{"compound": "CH2CHCHCH2O adsorbed on Ru(0001)", "method": "rev-vdW-DF2", "minimum adsorbate–surface C–Ru distance [Å]": 2.17, "minimum adsorbate–surface O–Ru distance [Å]": 2.12, "maximum C-C bond length within the adsorbate [Å]": 1.52, "d(C–O) in the adsorbate [Å]": 1.44}
{"compound": "hydroxylated (0001) surface of wurtzite ZnO with 5.6 bridging OH groups per nm²", "system": "Cl atom (in ClH2Si; bonded to Si) of the adsorbed product of the step O-H* + SiH2Cl2 → O-SiH2Cl* + HCl, 0.92 nm⁻² coverage", "method": "r²SCAN on r²SCAN+rVV10 geometries", "remark": "the slab has an unscreened polarization field; the product may have lower forms", "Bader effective charge of chlorine in the ground state [e]": -0.79, "Bader charge on core-ionised Cl, counting the hole's positive charge [e]": -0.02, "increase in the adsorbate's Bader electron population with the core hole (an overestimate of the charge transfer)": 0.16}
{"compound": "amorphous Si3N4 with 4.3 NH2 and 4.3 NH per nm²", "system": "reaction [C5H7O2]* + HfCp2Cl2 → Cl* + [C5H7O2]Hf(C5H5)2Cl (HfCp2Cl2 = dichlorobis(cyclopentadienyl)hafnium) at a full inhibitor layer of acetylacetone (enol) (bound by Hacac + NH2* → C5H7O2* + NH3; 3.4 per nm²), less one molecule per cell,, 1.16 nm² cell, gas at 10 Pa", "method": "transition-state theory on HSE06-D3(BJ)//r²SCAN+rVV10", "remark": "not checked against measurements; a higher saddle may lie on the way; a spectator ligand has slipped on or left its metal; from a constrained structure, not a true saddle; its edge-sharing tetrahedra may be unusually reactive; one patch of a glass that a learned potential made; the slab has a lower form; with estimated vibrations", "base-10 logarithm of the per-site net rate in s⁻¹ at 150 °C, assuming no competing reactions": -38.4, "base-10 logarithm of the per-site net rate in s⁻¹ at 250 °C, assuming no competing reactions": -31.5, "base-10 logarithm of the per-site net rate in s⁻¹ at 350 °C, assuming no competing reactions": -26.9}
{"compound": "A15 Nb3Te", "system": "geometry optimized at the r²SCAN level", "method": "r²SCAN+SOC", "⟨vF⟩ [×10⁵ m/s]": 5.44}
{"compound": "indium-doped Si3Ge (P-4m2) containing 1.9×10²⁰ cm⁻³ of substitutional In_Ge (1.56% of that sublattice)", "system": "ordered-alloy model without spin-orbit coupling, periodic arrangement of neutral dopant atoms, undoped bulk r2SCAN cell dimensions", "method": "r²SCAN", "remark": "not checked against measurements", "rigid-band EV − EF of the undoped host at the same hole density [eV]": 0.124, "rigid-band density of states at the Fermi level of the undoped host at the same hole concentration [per eV per cm³]": 2.6e+21}
{"compound": "substrate-free Hf0.5Zr0.5O2 film with a thickness of 4 cation layers, cut parallel to the (011) plane of the polar Pca21 crystal", "system": "polar axis c, Hf and Zr in alternate planes, 1×2 cell, with 1 × (O²⁻ added on the positive face and O²⁻ taken off on the negative face) per 75 Å² cell, faces named by its polarization as cut", "method": "HSE06 on r²SCAN+rVV10 geometries", "remark": "not checked against measurements", "E(parent bulk) − E(monoclinic P21/c bulk) [meV per cation]": 66.5}
{"compound": "gas-phase dissociation Mo(NtBu)(OH)⁻ → Mo(OH)⁻ + NtBu", "method": "ωB97M-V//ωB97X-D3(BJ)", "remark": "not checked against measurements", "energy of dissociation at 0 K [eV]": 4.98}
{"compound": "m-Hf0.5Zr0.5O2 (space group P21/c) with substitutional Ga at 3.12% of cation sites and F at 1.56% of anion sites", "system": "zero external stress, random alloy modelled by one Zr16Hf15GaO63F SQS", "method": "r²SCAN+rVV10", "remark": "not checked against measurements", "calculated band-gap energy (counting any defect levels) [eV]": 4.24}
{"compound": "wurtzite GaN with Sc on 25% of the cation sites, with the dopants confined to every second basal plane", "system": "stress-free, Ga36Sc12N48 cell", "method": "LDA", "remark": "not checked against measurements", "static k value perpendicular to the c-axis at fixed strain": 10.84, "static dielectric constant along c at fixed strain": 12.20}
{"compound": "an adlayer of CH on N-terminated ε-TaN(10-11)", "system": "1.12 nm² cell", "method": "rev-vdW-DF2", "remark": "the surface itself rearranges", "Φ(θ = 11.6 nm⁻²) [eV]": 3.90, "q_Bader per adsorbate (average, 11.6 nm⁻²) [e]": -0.35}
{"compound": "sellaite (MgF2)", "system": "Hf atom occupying a Mg lattice site", "method": "HSE", "ZPL position for hole capture by a center of charge +1 [eV]": 6.07, "relaxation energy for hole capture in charge state +1 [eV]": 1.62, "avg. phonon energy (h⁺ capture at q = +1) [meV]": 63, "lower-bound estimate of the Huang–Rhys parameter S for hole trapping in charge state +1": 25.8, "classical hole capture barrier from the configuration coordinate diagram (initial charge +1) [eV]": 3.06, "Eem (radiative h⁺ capture, initial charge +1) [eV]": 4.45}
{"compound": "alpha-quartz SiO2", "space_group": "P3221", "system": "Hf on Si's site next to a vacancy of Si, charge 0", "method": "r²SCAN", "atoms-in-molecules (AIM) charge of one silicon atom 3.2 Å from the defect's center [e]": 3.21, "atoms-in-molecules (AIM) charge of one silicon atom 3.3 Å from the defect's center [e]": 3.21, "atoms-in-molecules (AIM) charge of one silicon atom 3.4 Å from the defect's center [e]": 3.21, "atoms-in-molecules (AIM) charge of one oxygen atom 3.6 Å from the defect's center [e]": -1.62, "atoms-in-molecules (AIM) charge of one oxygen atom 3.7 Å from the defect's center [e]": -1.61, "atoms-in-molecules (AIM) charge of one oxygen atom 3.8 Å from the defect's center [e]": -1.61}
{"compound": "HF attack on a SiF3-GeH3 cluster representing SiGe with Si–Ge bond rupture in aqueous medium", "system": "associative pathway, 3 additional explicit waters, etchant concentration 1 mol/L", "method": "ωB97M-V/C-PCM//B3LYP-D4", "remark": "this method missed its lab check; a lower path may exist; ωB97M-V's barriers for Ge and SiGe are far above those from measured etch rates", "maximum Gibbs energy rise from the reactants or any minimum to a later transition state at 25 °C [kJ/mol]": 95.6, "log₁₀(k_TST/s⁻¹) per bond (25 °C, [etchant] = 1 M)": -4.0}
{"compound": "the gas-phase oxidative addition Co(CO)2(NO) + CH3CH2I → Co(C2H5)I(CO)2(NO)", "method": "r²SCAN-D4//ωB97X-D3(BJ)", "remark": "the same calculation in ωB97M-V missed its lab check on activation energies; spin-contaminated; backside and radical paths weren't searched", "activation enthalpy at 298 K relative to the separated reactants on the singlet surface [kJ/mol]": 29.1}
{"compound": "Al(CH3)2BrCl/γ-TiAl(110) (Al-terminated)", "method": "optB88-vdW//rev-vdW-DF2", "remark": "the same calculation in rev-vdW-DF2 missed its lab check", "formation energy relative to Al(s), HBr(g), CH4(g), HCl(g) and H2(g) [eV]": -2.89}
{"compound": "freestanding (101)-oriented tetragonal HfO2 (P42/nmc) thin film with a thickness of 6 cation layers", "system": "indexed on a 3.6 × 3.6 × 5.2 Å cell, 1×2 cell, bare, doped with 2 Al for Hf and 1 O vacancy per 89 Å² cell, dopants in the second cation layer", "method": "LDA on r²SCAN+rVV10 geometries", "remark": "the same calculation in r2SCAN+rVV10 missed its lab check; the doped film is only metastable; the doped film is only metastable with the dopants in the middle", "segregation energy E_seg relative to the slab centre (negative = favourable) [eV per Al]": -0.438}
{"compound": "Al(CH3)3 adsorbed on Rh(111) already carrying 7.0 CH3 adsorbates per square nanometre", "system": "slab area 1.01 × 10⁻¹⁴ cm² per cell", "method": "optB88-vdW//rev-vdW-DF2", "remark": "the same calculation in rev-vdW-DF2 missed its lab check on clean surfaces; it binds differently on the clean surface", "weakening of adsorption relative to the clean surface (positive if weaker) [eV]": 1.34}
{"compound": "amorphous InGaZnO_x (In/Ga/Zn molar ratio 2/1/2)", "system": "In atom (neighbours O at 2.05, 2.07, 2.13, 2.26, 2.27 and 2.45 Å; nearest metal Ga at 3.07 Å; 3.56 Å from the defect) at an O vacancy holding two H (charge +1; as two H on metals; the missing O was bonded to 3 In and 1 Zn; nearest metals In at 2.0 Å, Zn at 2.1 Å, In at 2.3 Å, In at 2.5 Å and Zn at 3.6 Å)", "method": "r²SCAN", "remark": "a learned potential made the glass; the structure isn't a minimum in HSE06; this method's Ga and In couplings were 30 to 70% too small in two measured radicals; the isotropic part lacks core polarization; this form is never the stable one in HSE06", "isotropic hyperfine constant A_iso of ¹¹⁵In [MHz]": -47.5, "¹¹⁵In HFCC (smallest-magnitude principal component) [MHz]": -46.6, "principal hyperfine parameter Aii of ¹¹⁵In (second largest in magnitude) [MHz]": -47.6, "largest-magnitude principal value of the ¹¹⁵In hyperfine tensor [MHz]": -48.2}
{"compound": "hexagonal La2O3", "system": "H interstitial complexed with an O interstitial, charge 0, spin 1/2, about Cs symmetry, nucleus: La with 7 O at 2.29 to 2.96 Å and 1 H at 2.81 Å, 4.1 Å from the atom with the most spin", "method": "DD-PBE0 on HSE06 geometries", "remark": "this charge is never the stable one", "spin-up minus spin-down electron count in the atom's Voronoi cell [electrons]": 0.018}
{"compound": "gas-phase DEA channel HfH3(SH) + e⁻ → HfH2(SH)⁻ (rearranged) + H", "method": "PBE0-D3(BJ)//ωB97X-D3(BJ)", "remark": "not checked against measurements", "0 K thermochemical threshold energy [eV]": -0.07}
{"compound": "pair of neutral Ti and Co atoms in vacuum", "system": "lowest potential curve found, separated-atom asymptote set to zero", "method": "scalar-relativistic ωB97M-V", "remark": "not checked against measurements", "pair potential V(r) at r = 0.2 Å [eV]": 10991.1, "pair potential V(r) at r = 0.25 Å [eV]": 6705.4, "pair potential V(r) at r = 0.3 Å [eV]": 4291.1, "pair potential V(r) at r = 0.35 Å [eV]": 2887.6, "pair potential V(r) at r = 0.4 Å [eV]": 2037.7, "pair potential V(r) at r = 0.45 Å [eV]": 1485.9}
{"compound": "gas-phase dissociative ionization e⁻ + SnEt → Sn + C2H5⁺ + 2 e⁻", "method": "r²SCAN-D4//ωB97X-D3(BJ)", "remark": "not checked against measurements; an atom's spin-orbit lowering may be too small", "0 K thermochemical threshold energy [eV]": 10.16}
{"compound": "rutile TiO2 with 7 Ge for Ti in 8 formula units", "system": "one quasi-random cell, stress-free, space group Immm, the ideal rutile cell's axes a ≤ b", "method": "PBEsol on r²SCAN+rVV10 geometries", "remark": "this method missed its lab check", "optical dielectric constant along the a axis": 4.59, "relative permittivity at optical frequencies for E ∥ b": 4.59, "optical-frequency dielectric constant for E ∥ c": 5.06}
{"compound": "a shorted capacitor of wurtzite AlN (0001) between Pt(111) electrodes", "system": "8 cation planes thick, fcc Pt strained to fit the film, abrupt single-domain model, at the interface that the polarization points away from", "method": "r²SCAN+rVV10", "remark": "not checked against measurements; an electrode reconstructed", "interlayer spacing between the last cation layer of the film and the first electrode layer [Å]": 2.64, "vertical buckling in the electrode's terminating layer at the interface [Å]": 0.34, "Bader charge per unit area of the electrode half nearer the interface [e/nm²]": 1.25, "mean N Bader charge (outermost N sites of the film) [e]": -1.94, "maximum protrusion of film nitrogen beyond the film's outermost cations [Å]": 0.53}
{"compound": "Al", "space_group": "Fm-3m", "system": "isolated [100] nanowire with a diameter of 2.11 nm, made, 88 atoms per period", "method": "r²SCAN", "g(EF), electronic density of states per atom at the Fermi level [states/(eV atom)]": 0.374}
{"compound": "Si(001)-(2×1):Cl", "system": "reaction H(g) + Cl* → HCl(g) (abstraction by a radical) at a surface Si atom, slab model with a 2.36 nm² lateral cell", "method": "HSE06-D3(BJ)//r²SCAN+rVV10 with a CCSD(T) cluster correction", "remark": "not checked against measurements", "adsorption energy of the reactant before it reacts (negative values mean binding) [eV]": -0.01, "ΔE_rxn from the separated reactants to the separated products [eV]": -0.37, "reaction energy to the adsorbed product state, referenced to the separated reactants, before desorption [eV]": -0.54, "desorption energy of the volatile product [eV]": 0.17}
{"compound": "one Ga atom on free-standing monolayer 1T-HfSe2 with one Se vacancy in the upper face", "method": "r²SCAN+rVV10", "remark": "this method missed its lab check", "binding energy at the most stable site, relative to the free atom (positive = bound) [eV]": 2.29, "ETS − E_free atom for penetration through the sheet [eV]": -0.18, "energy relative to bulk Ga at its deepest site [eV]": 0.75, "energy of the penetration transition state referenced to bulk Ga [eV]": 2.85, "most favourable site energy, adatom on the perfect sheet taken as zero [eV]": -0.12, "energy change from an adatom on the pristine sheet to the transition state for crossing the sheet [eV]": 1.98}
{"compound": "[Co(H3SiO4)(H2O)5]+ (solvent: water)", "system": "octahedral, quartet, ligand bound by 1 O, protonated at O ×3; ligand, in any protonation state: silicate", "method": "B3LYP-D4/C-PCM with no outer waters", "O–H bond length of the H with the most positive partial charge [Å]": 0.971, "ZPE correction [kJ/mol]": 448.2, "co-ordination number of the cobalt centre": 6}
{"compound": "reaction iPr-dad* → 2 CH3CH(CH3)NCH* on Ni/Si-terminated NiSi(111)", "system": "iPr-dad: 1,4-diisopropyl-1,4-diazabutadiene", "method": "rev-vdW-DF2", "remark": "not checked against measurements; the surface itself rearranges", "ΔE_rxn (species adsorbed separately) [eV]": -0.04}
{"compound": "gas-phase reaction Si(CH3)3(OCH3) + SiH3OH → Si(CH3)3(OSiH3) + CH3OH", "system": "second reactant: a molecular model of a lone silanol, in its smallest model; surface modeled: silica", "method": "r²SCAN-D4//ωB97X-D3(BJ)", "remark": "not checked against measurements", "activation enthalpy at 298 K relative to the separated reactants on the singlet surface [kJ/mol]": 94.5}
{"compound": "Zn4 cluster adsorbed on clean AlN(10-10)", "system": "before reaction with the surface", "method": "HSE06+D3(BJ)//r²SCAN+rVV10", "remark": "the same calculation in r2SCAN+rVV10 missed its lab check", "energy of the heaped or upright form less the flat-lying form [eV]": 0.38}
{"compound": "clean RuAl(110)", "system": "surface Ru atom (bonded to 6 Al and 4 Ru, and to C and Ru of the adsorbate; 0.1 Å above the adsorbate-free surface's top heavy atom) beside reacted RuCp2 (split into C10H9Ru (on Al and Ru) and H (on Ru)), 1.00 nm⁻² coverage", "method": "PBEsol ΔSCF on r²SCAN+rVV10 geometries", "remark": "its lab check passed, but had no case like this; its calibration, in a metal, may not carry over; other products may be lower", "Ru 3d5/2 core-level binding energy relative to EF (calibrated against one experimental peak) [eV]": 278.83}